Calculated properties

compound & symmetry & case & theory & remark & work function [eV] & experiment \\
\hline
PdNiGe2 & P21/m & (010) surface, 5.3 Å film & DFT-PBE & - & 4.4 & - \\
B2 CoAl & Pm-3m & (110) surface, 6.0 Å film & DFT (LDA) & - & 5.0 & - \\
C40 NbSi2 & P6222 & (0001) surface, 10.9 Å film & rSCAN & - & 4.1 & NbSi2 (P6222): work function = 4.19 eV (298 K) \\
L12 Fe$_3$Ni & - & (111) face, 4.0 Å thick layer & DFT (LDA) & - & 4.7 & - \\
monoclinic TaSnS$_2$Se$_2$ & Pm & sheet, 2 monolayers & rev-vdW-DF2 & doubtful & 5.5 & - \\
W$_2$Re & - & (001) film, ~13 Å slab cut parallel to the {110} planes of the cubic parent structure & DFT-PBEsol & - & 5.1 & - \\
orthorhombic TiGeSi & Fdd2 & (010) face, 6.4 Å thick layer & DFT (LDA) & - & 4.2 & - \\
orthorhombic BO$_2$N & Pmm2 & sheet, 3 monolayers & PBE+D3(BJ) & doubtful & 7.5 & - \\
ordered W$_{0.5}$Mo$_{0.5}$Si$_2$ & - & (100) film, ~9 Å slab cut parallel to the {110} planes of the tetragonal parent structure & DFT-PBE & - & 4.3 & - \\
orthorhombic Nb$_2$WVO$_8$ & Cmm2 & (010) face, 6.8 Å thick layer & DFT-PBEsol & not the ground state & 5.0 & - \\
ordered W$_{0.5}$Mo$_{0.5}$O$_2$ & - & substitutional Nb impurity at the Mo site (Nb$_{Mo}$) in a sheet, 1 out of 6 & DFT-PBEsol & - & 6.6 & - \\
hexagonal MoPb$_2$ & P6$_2$22 & (0001) face, 15.1 Å thick layer & PBEsol0 & - & 4.1 & - \\
MgO (magnesium oxide) & - & (001) film, thickness ~8 Å, Cd replacing the outermost Mg atoms & WC & doubtful: the pseudopotential, basis or grid may have caused an error & 3.2 & - \\
TiVCo2Si2 & P21/m & (010) surface, 5.5 Å film & DFT-PBE & - & 4.7 & - \\
orthorhombic TiTaSiGe & Pmn2$_1$ & (100) face, 5.2 Å thick layer & revPBE & - & 4.3 & - \\
monoclinic CoNiSi$_4$ & C2/m & (001) face, 12.9 Å thick layer & DFT (r2SCAN) & - & 5.1 & - \\
Pd4S & P-421c & (001) surface, 11.1 Å film & DFT (r2SCAN) & - & 4.7 & - \\
orthorhombic NiAl$_2$ & Immm & (001) face, 4.0 Å thick layer & DFT-PBEsol & - & 4.2 & - \\
delafossite CuRhO$_2$ & - & (10$\bar{1}$0) face, 5.3 Å thick layer & DFT-PBEsol & - & 5.0 & - \\
rock salt zirconium nitride & Fm$\bar{3}$m & (110) face, 8.0 Å thick layer & DFT (LDA) & - & 3.2 & ZrN (Fm-3m): work function = 3.9 eV \\
monoclinic RuNiSi$_2$ & P2$_1$ & (100) face, 9.1 Å thick layer & DFT-PBEsol & - & 4.6 & - \\
eta-AuSn4 & Ccce & (001) surface, 9.8 Å film & DFT-PBE & - & 4.3 & - \\
rock-salt GaN & Fm-3m & (001) surface, 6.3 Å film & PBEsol+D3 & - & 4.7 & GaN (P63mc): work function = 4.1 eV \\
rhombohedral SrAg$_4$As$_2$ & R$\bar{3}$m & (10$\bar{1}$1) face, 11.8 Å thick layer & DFT-PBE & doubtful & 3.9 & - \\